First-principles data

crystal  symmetry  expt.  functional  bulk modulus [GPa]
orthorhombic As1 N3 Zn2  Cmc21  -  r²SCAN+rVV10  174
cubic Cu1 Fe1 Ni6  Fm-3m  -  r²SCAN  207
MgAlB6  Cmce  -  r²SCAN  147
cubic Ba1 La2 O4  Fd-3m  -  r²SCAN  93
SrSc2Se4  P2/m  -  r²SCAN+rVV10  50
Ag2ZnO2  P21/c  -  r²SCAN  76
rhombohedral Bi1 Na1 S2  R-3m  -  r²SCAN  45
TiTaN2  P63/mmc  -  r²SCAN  315
tetragonal Ni1 Tc3  I4/mmm  -  r²SCAN  303
rhombohedral C2 Mo2 Ti1  R-3m  -  r²SCAN  280
cubic AlSb  -  bulk modulus = 58 GPa (zincblende)  r²SCAN  56
monoclinic O10 Sb1 V3  Pc  -  r²SCAN+rVV10  60
monoclinic Li2 Mg1 Nb2 O8 Ta2  Pm  -  r²SCAN  176
trigonal As1 Ga1 Ge4  P3m1  -  r²SCAN+rVV10  73
monoclinic C1 N5 Ti6  C2/m  -  r²SCAN  288
cubic Cu1 O1 Pt2 Ti3  Fd-3m  -  GGA-PBEsol  219